{"formula": "SiHI2 adsorbed on Si-terminated tetragonal MoSi2(112) precovered with 1.8 C6H6 per nm²", "case": "1.65 nm² cell", "xc": "rev-vdW-DF2", "Bader charge on the adsorbate (net) [e]": -0.29, "adsorption-induced work function change [eV]": 0.31, "maximum harmonic vibrational wavenumber of the adsorbate [1/cm]": 2076}
{"formula": "the reaction Co(tmeda)Cl2* → CoCl2* + tmeda* on Co/Si-terminated CoSi(100) precovered with 20.5 Co per nm²", "case": "1.56 nm² cell, tmeda: tetramethylethylenediamine", "xc": "harmonic transition-state theory on r²SCAN+rVV10//rev-vdW-DF2", "remark": "the same calculation in rev-vdW-DF2 missed its lab check on clean surfaces' barriers; the energy of spin polarization is rev-vdW-DF2's; an adsorbed state may be short-lived; it may split as it lands; only an estimate, as no saddle converged; the slab's lower magnetic state isn't used; may be too fast, as any rise to the separated fragments isn't counted; may be off by tenths of an eV, from the treatment of spin", "log10(kf/s⁻¹) at 200 °C": 11.2, "log10(kf/s⁻¹) at 300 °C": 11.7, "log10(kf/s⁻¹) at 400 °C": 12.1}
{"formula": "hafnium silicate (HfSiO4)", "sg": "I41/amd", "case": "aluminum replacing silicon neighboring fluorine replacing oxygen (Al_Si–F_O), q = 0, point group Cs", "xc": "r²SCAN", "mean Al–O distance (defect Al to 3 O neighbours) [Å]": 1.700, "length of the defect's F-Al bond [Å]": 1.760, "total spin magnetic moment [μ_B]": 0}
{"formula": "amorphous gallium-zinc oxide (2:1 Ga:Zn)", "case": "O atom (bonded to 3 Ga; 2.70 Å from the defect) at an O vacancy (charge +2; the missing O was bonded to 2 Ga and 1 Zn; nearest metals Ga at 1.9 Å, Ga at 2.1 Å, Zn at 2.5 Å, Ga at 3.4 Å and Ga at 3.5 Å)", "xc": "LAK on r²SCAN geometries", "remark": "such values missed their lab check; a learned potential made the glass", "¹⁷O quadrupolar coupling constant C_Q [MHz]": 3.87}
{"formula": "reaction Pt(MeCp)(CH3)3(g) + 3/8 CH3OH(g) → Pt(s) + cyclo[C(CH2)CHCHCHCH](g) + 3/2 C2H2(g) + 3/8 CO(g) + 17/4 H2(g)", "xc": "optB88-vdW//rev-vdW-DF2", "remark": "this method missed its lab check, putting depositions too far uphill", "electronic contribution to the reaction energy [eV]": 5.22, "thermodynamic driving force as ΔG of reaction at 200 °C, each gas at 1 bar [eV]": 0.72, "thermodynamic driving force as ΔG of reaction at 300 °C, each gas at 1 bar [eV]": -0.01, "thermodynamic driving force as ΔG of reaction at 400 °C, each gas at 1 bar [eV]": -0.76}
{"formula": "amorphous gallium-zinc oxide (1:5 Ga:Zn)", "case": "O atom (bonded to 4 Zn; 3.00 Å from the defect) at an O vacancy holding one H (charge +1; as H on metal; the missing O was bonded to 1 Ga and 2 Zn; nearest metals Ga at 1.8 Å, Zn at 1.9 Å, Zn at 2.4 Å, Zn at 3.3 Å and Zn at 3.6 Å)", "xc": "LAK on r²SCAN geometries", "remark": "such values missed their lab check; a learned potential made the glass", "¹⁷O quadrupolar coupling constant C_Q [MHz]": 3.29}
{"formula": "gas-phase dissociative electron attachment e⁻ + BPhCl2 → BCl2⁻ + Ph", "xc": "ωB97M-V//ωB97X-D3(BJ)", "remark": "not checked against measurements", "thermochemical threshold at 0 K [eV]": 3.76}
{"formula": "pristine surface of amorphous HfO2", "case": "surface O atom (bonded to 2 Hf, and to Si of the adsorbate; 0.4 Å below the adsorbate-free surface's top heavy atom) beside reacted SiMe3Cl (split into C3H9Si (on O) and Cl (on Hf)), adsorbed at an areal density of 0.84/nm²", "xc": "r²SCAN ΔSCF on r²SCAN+rVV10 geometries", "remark": "its lab check passed, but had no case like this; one small patch, and a learned potential made the glass; other products may be lower", "O 1s binding energy (referenced to the vacuum level of the adsorbate-free surface, calibrated to one measured line) [eV]": 536.25, "ΔEB(O 1s) relative to the substrate line [eV]": 0.65, "ΔBE_initial(O 1s) vs. substrate peak [eV]": 0.16, "final-state term of ΔEB(O 1s) relative to the substrate peak [eV]": 0.49}
{"formula": "Al3Ni2", "sg": "P-3m1", "case": "zirconium diffusion by exchange with a vacancy, Ni-site substitutional–vacancy pair, vacancy also on the Ni site", "xc": "r²SCAN", "remark": "not checked against measurements; the host rearranges differently round the pair and the lone vacancy; in the lowest pair an atom of Al has filled the Ni vacancy and left its own site empty", "vacancy–solute binding energy, positive for attraction [eV]": 0.51}
{"formula": "bare Mo(110)", "case": "band of the rock of CH3 bonded to Mo and Si (mixed with the rock of CH3 bonded to Si; the highest in wavenumber of 3 such; one mode per cell) at the reacting site before the step Cl* + SiMe3* → SiMe3Cl (earlier: SiMe3Cl dissociates at its bond to Cl), 1.1 nm² cell", "xc": "GGA-PBEsol", "remark": "such values missed their lab check in r2SCAN+rVV10", "wave number (harmonic) [1/cm]": 825}
{"formula": "α-quartz silica", "case": "hafnium replacing silicon neighboring zirconium replacing silicon (Hf_Si–Zr_Si), charge +1, spin 1/2, about C1 symmetry, nucleus: Si with 4 O at 1.60 to 1.62 Å, 3.28 Å from the atom with the most spin", "xc": "HSE", "remark": "the isotropic part lacks core polarization", "isotropic hyperfine constant a(²⁹Si) [MHz]": 1.47, "A_dip(²⁹Si) (A∥ = A_iso + 2A_dip) [MHz]": -0.43}
{"formula": "amorphous Si4O5N2", "case": "reaction Si-N + HCl → Si-Cl + H-N of one molecule with one Si-N bond, at one 1.73 Å bond picked as typical, with the attacked Si bonded to 2 O and 2 N, and the leaving N to 3 Si at angles of 123° and 125° to the bond", "xc": "PBE0-D3(BJ) on r²SCAN+rVV10 geometries", "remark": "a learned potential made the glass; the attacked bond doesn't fully break; a higher saddle may lie on the way", "calculated Eg (Γ point, TS) [eV]": 6.01}
{"formula": "insertion channel of the gas-phase GeH2 + WCl5 reaction leading to W(GeH2Cl)Cl4", "xc": "ωB97X-D3(BJ)", "remark": "the bond is only partly broken in the product", "W–Cl distance in the product (broken bond) [Å]": 2.65, "residual W···Cl Mayer bond order in the product after cleavage of that bond": 0.40, "interatomic distance R(W-Ge) of the newly created bond in the product [Å]": 2.54, "product Mayer bond order for the newly created W–Ge bond": 0.85, "interatomic distance R(Ge-Cl) of the newly created bond in the product [Å]": 2.22, "product Mayer bond order for the newly created Ge–Cl bond": 0.80}
{"formula": "IrO2", "sg": "P42/mnm", "case": "interstitial B, most stable site, B next to 4 O", "xc": "r²SCAN", "shortest B-O interatomic distance [Å]": 1.50, "B offset from the nearest ideal O position [Å]": 1.82}
{"formula": "gaseous GaBr3(SMe2)", "case": "name: tribromo(dimethyl sulfide)gallium", "xc": "binary-encounter-Bethe (BEB) theory on G0W0 levels//ωB97X-D3(BJ)", "remark": "not checked against measurements", "electron collisional ionisation rate coefficient in a Maxwellian plasma with kT_e = 2 eV [m³/s]": 8.3e-16, "electron collisional ionisation rate coefficient in a Maxwellian plasma with kT_e = 3 eV [m³/s]": 6.7e-15, "electron collisional ionisation rate coefficient in a Maxwellian plasma with kT_e = 5 eV [m³/s]": 4.1e-14, "electron collisional ionisation rate coefficient in a Maxwellian plasma with kT_e = 10 eV [m³/s]": 2e-13}
{"formula": "Pt(111)/monoclinic HfO2(010)/Pt(111) stack", "case": "Pt atom (bonded to 9 Pt at 2.69 to 2.84 Å; 2.7 Å from the defect's centre; in the electrode's outer plane) at F on O's site (2.4 Å into the monoclinic HfO2(010) from the electrode's outer plane) in a stack", "xc": "PBEsol ΔSCF on r²SCAN geometries", "remark": "atoms' shifts narrowly missed their lab check; one small model of the interface", "Pt 4f CLS vs. the average BE in the defect-free electrode interior [eV]": -0.17, "initial-state contribution to the Pt 4f core-level shift relative to the mean line position inside the electrode without the defect [eV]": -0.25, "screening term of ΔBE(Pt 4f) vs. avg. BE inside the electrode without the defect [eV]": 0.08}